Simulation summary

Mg2Ga2O5 in Pbcm, no. 57 / DFT-r2SCAN / theoretical density: 4.81 g/cc / E_hull (compound itself excluded from the hull): 159 meV per atom / cohesive energy per atom: 4.95 eV/atom
A15 V3Ir / r2SCAN+rVV10 / theoretical density: 10.73 g/cc / E_hull (compound itself excluded from the hull): -144 meV per atom / cohesive energy per atom: 6.16 eV/atom / density of states at the Fermi energy: 0.45 per eV per atom
CdIn2SiN4 in I-42m, no. 121, (102)-oriented surface / DFT-r2SCAN / ionization energy: 5.31 eV
C49 hafnium disilicide in Cmcm, no. 63, (001)-oriented surface / DFT-PBEsol / work function: 4.33 eV; vs observed: HfSi2 (Cmcm): work function = 4.51 eV (298 K)
Ca4Bi6O13 in Amm2 / the study of doping limits (r2SCAN, against HSE06's band edges) / n-type doping limit (E_CBM − E_F): 0.61 eV / p-type pinning level E_pin − E_VBM: 0.93 eV
Sm2MnRhO6 in P21/c, no. 14 / DFT-HSE06 / ΔH_f: -2.55 eV/atom
Sr2GdRuO6 in P21/c, no. 14, (001)-oriented surface / DFT-r2SCAN / γ_surf: 1.15 J m⁻²
Nb5N6 in P63/mcm / DFT-r2SCAN / K_0: 288 GPa
Ga3AlO6 in Cm, (100) surface / DFT-r2SCAN / γ_surf: 0.76 J m⁻²
AgIn3Sb2Te2 in P-4m2, no. 115, (001)-oriented surface / the study of adsorption in HSE06+D4 (starting from r2SCAN+rVV10's structures) (remark: at this coverage) / H adsorption energy (HSE06+D4): 1.72 eV
LaSb3Se6 in P21/m, no. 11 / r2SCAN+rVV10 / shear modulus of elasticity: 13 GPa / modulus of elasticity: 34 GPa
K3TlPr4Te8 in R-3m / r2SCAN+rVV10 (remark: 4f moments left out) / magnetic moment: 0.00 μ_B/atom